First-principles data

crystal & case & functional & remark & result \\
\hline
aluminum at the commensurate interface between Cu(111) and the Ta-terminated (0001) surface of trigonal Ta₂N & most stable site, one solute atom per 0.72 nm², matched at 13:9 surface cells, rotated by 13.9°, Ta2N strained by -1.2% and -1.2% & r²SCAN & an idealized interface, with no sites tried inside the Ta2N & shortest Al-Cu distance from the solute 2.39 Å; shortest Al-Ta distance from the solute 2.76 Å; Voronoi volume of the Al solute 12.8 Å³ \\
fcc Cu symmetric tilt Σ5 (210)/[001] GB with Al solute & most stable site, one solute atom per 0.86 nm² & r²SCAN & - & shortest Al-Cu distance from the solute 2.63 Å; Bader charge of the Al solute 1.44 e; Voronoi volume of the Al solute 13.6 Å³ \\
Al at the Cu(111)/3C-SiC(111) coincidence interface with Si-terminated SiC & most stable site, one solute atom per 0.72 nm², matched at 13:9 surface cells, rotated by 13.9°, SiC strained by -1.4% and -1.4% & r²SCAN & an idealized interface, with no sites tried inside the SiC & shortest Al-Cu distance from the solute 2.54 Å; Bader charge of the Al solute 1.72 e; Voronoi volume of the Al solute 11.7 Å³ \\